Computed values

Crystal  Space group  Case  Functional  Remark  Calculated band-gap energy [eV]  experiment
Cd2SSe  R-3m  on the lattice of Sn2SSe  PBEsol  -  0.00  -
AuCoLi₂Mg₄  No. 166  +1.2% uniaxial strain along [0001]  r²SCAN  -  0.00  -
O₅RbTa₂  No. 59  on the lattice of RbV2O5  PBEsol  doubtful: a missing or small moment may come from starting with too little spin, or none  0.00  -
La₃O₆Y  No. 156  -  HSE06@PBE  -  5.86  -
Sc₄SeTe₂  No. 166  -1% biaxial strain in the (0001) plane  LDA  -  0.00  -
GeF2  P212121  +4.5% uniaxial strain along [001], other dimensions held  PBE  -  4.10  -
B1 CaSe  -  at 0.5 GPa  HSE06+D3(BJ)  -  3.05  CaSe (NaCl structure, Fm-3m) at ambient pressure: band gap = 3.85 eV (2 K, indirect, X-Gamma)
Li₂NbSe₆Ta  No. 146  -  PBE0@PBE  -  1.65  -